Computed values

When MoB4 in Immm (+1% biaxial strain in the (001) plane) is calculated with PBEsol, the unit cell dimension a is 2.972 Å, the lattice parameter b is 5.002 Å, the cell parameter along the c axis is 5.748 Å, the mass per unit volume is 5.410 g/cm³, the mean nearest-neighbour distance is 1.860 Å and the smallest first-neighbour distance of boron is 1.775 Å. Experimentally, unstrained MoB4 (P63/mmc) has a density of 6.176 g/cm³.
When delta-SnAu (under biaxial strain of -4.5% in the (112̄0) plane, other dimensions fixed) is calculated with PBE, the average DOS within approximately ±0.2 eV of the Fermi level is 0.308 states/eV per atom and the average Fermi velocity is 11.42 10⁵ m/s.
When cubic stannic sulfide in Fd3̄m (under uniaxial strain of +1% in the [110] direction) is calculated with r2SCAN, the strain energy is 0.547 meV per atom and the uniaxial stress (tension positive) is 0.735 GPa.
When hexagonal NbLiNCl in P6̄m2 (at 12 GPa) is calculated with PBEsol, the average DOS within approximately ±0.2 eV of the Fermi level is 0.496 states/eV per atom.
When TiSn3S6Se2 in Cm (-2.4% biaxial strain in the (001) plane) is calculated with PBEsol, the unit cell dimension a is 12.07 Å, the lattice parameter b is 7.329 Å, the cell parameter along the c axis is 7.186 Å, the mass per unit volume is 4.679 g/cm³, the mean nearest-neighbour distance is 2.500 Å and the smallest first-neighbour distance of sulfur is 2.380 Å.
When a two-dimensional structure of Ti₂Se₃S₃ is calculated with PBE+SOC (remark: doubtful), the conduction band minimum below the vacuum level is 5.14 eV.
When tetragonal ZrSc₂SrO₆ in I4̄2m is calculated with SevenNet-l3i5 (machine-learned potential) (remark: without LO-TO splitting), the highest Γ-point phonon frequency is 729 cm⁻¹.
When trigonal ZnPtSi₂ in P3̄m1 is calculated with LDA, the density of states at the Fermi energy is 0.418 states/eV per atom and the average Fermi velocity is 7.652 10⁵ m/s.
We ran PBEsol on trigonal ZnMgSSe in P3m1 (remark: without LO-TO splitting) and found that its highest Γ-point phonon frequency is 349 cm⁻¹.
When NbAs2 in C2/m (started as C2) is calculated with PBE (remark: doubtful: it includes the strain energy of another functional's geometry), the energy per atom referenced to the C2/m structure is 0.11 meV per atom.
When tetragonal AlTlHfAs₂ in P4̄m2 is calculated with PBEsol, the volume per atom is 26.0 A^3/atom.
We ran SevenNet-l3i5 (machine-learned potential) on rhombohedral Al₂CTe in R3m (-3% strain along [11̄00], no Poisson relaxation) and found that its strain energy is 7.311 meV per atom and its uniaxial stress (tension positive) is -4.216 GPa.
We ran LDA on tetragonal Ru₂PdSi₃ in P4mm and found that its mass per unit volume is 8.272 g/cm³, its mean nearest-neighbour distance is 2.411 Å, its unit cell dimension a is 3.145 Å, its cell parameter along the c axis is 15.94 Å and its average Ru-site bond length (10 nearest neighbors) is 2.678 Å.
When monoclinic NbCrTe₄ in P2/m is calculated with rev-vdW-DF2, the mass per unit volume is 6.944 g/cm³, the mean nearest-neighbour distance is 2.722 Å, the unit cell dimension a is 6.355 Å, the lattice parameter b is 3.716 Å, the cell parameter along the c axis is 6.635 Å and the interaxial angle β in the conventional cell is 90.27 °.
When trigonal Sn₂W₂S₅Te₃ in P3m1 is calculated with LAK, the average DOS within approximately ±0.4 eV of the Fermi level is 0.217 states/eV per atom.
When hexagonal aluminium nitride in P6₃/mmc (NiAs-type starting geometry) is calculated with PBEsol, the mass per unit volume is 4.024 g/cm³, the mean nearest-neighbour distance is 2.038 Å, the unit cell dimension a is 2.836 Å, the cell parameter along the c axis is 4.856 Å and the shortest Al–X distance (X any atom) is 2.038 Å. In experiments on AlN (wurtzite, P63mc), the density is 3.26 g/cm³ (300 K).